Simulation summary

formula & symmetry & system & theory & remark & result \\
\hline
Be12Fe & I4/mmm & Cu_Fe defect, substitution level 1/4 & mTASK & - & density of states within about 0.4 eV of the Fermi level 0.140 states/eV per atom \\
CaIrInGa2Al & Pmma & - & HISS & - & density of states within about 0.4 eV of the Fermi level 0.212 states/eV per atom \\
Ga2Al2BAs5 & R3m & Ge_Al defect (site 2 of 2), substitution level 1/8 & DFT (r2SCAN) & - & substitution energy 1.94 eV \\
ordered Mg0.2Zn0.5Hg0.3S0.6Se0.4 & C2 & - & DFT (r2SCAN) & - & mean electron effective mass 0.15 electron masses \\
Sr2Rh4GeSb3 & P-4m2 & neutral Rh vacancy (site 1 of 3), 30-atom cell, from the pure elements & DFT-PBEsol & - & formation energy 1.02 eV \\
Sc8P3Te3S & R-3m & neutral Sc vacancy (5-fold site), 30-atom cell & HISS & - & density of states within about 0.4 eV of the Fermi level 0.387 states/eV per atom \\
Co2AsTe2 & P63/mmc & sheet, 3 layers & r2SCAN+rVV10 & - & cleavage energy 0.42 J/m² \\
Cs2Zn3S4 & Ibam & V_Cs^{0} defect, 36-atom cell, chemical potentials of the pure elements & SOGGA11 & doubtful: it includes the strain energy of another functional's geometry & formation energy 1.57 eV \\
SnZnO2 & Pm & (010) face, 5.1 Å thick film & DFT (r2SCAN) & - & electron affinity 3.52 eV \\
TiBr2I & Ama2 & neutral Ti vacancy, 32-atom cell & rVV10 & doubtful & net spin moment of the cell 0.539 μB \\
ScAgSn2Se4 & P2/m & Mn substituting for Ag, 1 in 4 & DFT-PBEsol & doubtful: the moment doesn't fit the electron count, so bands are partly filled on this k-mesh & net spin moment of the cell 5.073 μB; largest spin moment on one atom 4.221 μB \\
TiTaCr4 & F-43m & - & DFT (r2SCAN) & - & lattice constant a 6.856 Å \\
Ta2WVS8 & P-6m2 & Bi substituting for Ta, 1 in 6 & DFT-PBEsol & doubtful & net spin moment of the cell 2.386 μB \\
CuSnSb2 & I-42d & (110) face, 6.5 Å thick film & DFT (LDA) & doubtful: it includes the strain energy of another functional's geometry & surface energy 0.68 J/m² \\
Cd7ZnS5Se3 & P3m1 & P substituting for Se (site 1 of 3), 1 in 9 & hybrid DFT (HSE06) & - & theoretical widest gap near the Fermi level 1.345 eV; theoretical gap between filled and empty levels 0.000 eV \\
K2PtTe2 & C2/m & Cl substituting for Te, 1 in 14 & PET-OMat-S (machine-learned potential) & - & substitution energy -0.19 eV \\
Nb3S4 & P63/m & La_Nb defect, 8.33% La substitution & DFT-PBEsol & - & density of states within about 0.4 eV of the Fermi level 0.393 states/eV per atom \\
Zr3GeO & Cmcm & (100) face, 3.5 Å thick film & hybrid DFT (HSE06) & - & work function 3.33 eV \\
TiMoS4 & P-6m2 & Nb substituting for Ti, 25% Nb & r2SCAN+D3(BJ) & doubtful: the average over energy may be far from the value at the Fermi level itself, and can even change the other way & density of states within about 0.4 eV of the Fermi level 0.316 states/eV per atom \\
ordered Sc0.375Ga0.375Al0.25N & P-4 & V_Al^{0} defect (site 1 of 2), calculated in a cell of 32 atoms & HISS & - & theoretical gap between filled and empty levels 0.000 eV; net spin moment of the cell 1 μB; largest spin moment on one atom 0.186 μB \\
ordered W0.75Mo0.25S0.5Te1.5 & Pmm2 & S_W^{0} defect (site 2 of 3), calculated in a cell of 48 atoms & optPBE-vdW & - & theoretical widest gap near the Fermi level 0.216 eV; theoretical gap between filled and empty levels 0.216 eV \\
Zr4Ru & I4/m & - & r2SCAN+SOC & doubtful: it includes the strain energy of another functional's geometry & formation energy -0.28 eV per atom \\
ScSb5Se6Te3 & Cm & - & rVV10 & - & volume 29.5 Å³ per atom \\
NbPt2 & Immm & (110) face, 9.1 Å thick film & DFT (r2SCAN) & - & surface energy 1.98 J/m² \\
Mg5Au6Ga & Immm & (001) face, 6.9 Å thick film & MVS & - & density of states within about 0.2 eV of the Fermi level 0.310 states/eV per atom \\
Ge3Se4 & C2/m & (010) face, 9.3 Å thick film & DFT-PBEsol & - & surface energy 0.41 J/m² \\
Rh4Ni5 & I4/mmm & (100) face, 3.9 Å thick film & DFT-PBEsol & - & net magnetic moment 0.82 μB per atom \\
α-MoB2 & P6/mmm & Cu substituting for Mo, 12.5% Cu & DFT (r2SCAN) & - & density of states within about 0.4 eV of the Fermi level 0.429 states/eV per atom \\
ordered AgTlS1.5Te0.25Se0.25 & P1 & - & DFT-PBEsol & - & formation energy -0.13 eV per atom \\
Hf2ZrN & Cmmm & (100) face, 9.6 Å thick film & hybrid DFT (HSE06) & - & work function 4.21 eV \\
ZrRuSi & P21/m & - & DFT (r2SCAN) & - & density 7.554 g/cm³; mean distance to the nearest neighbour 2.533 Å; mean distance from Ru to its 6 nearest neighbours 2.562 Å \\
MgSnZn2O4 & Cm & - & SG4 & - & mean electron effective mass 0.60 electron masses \\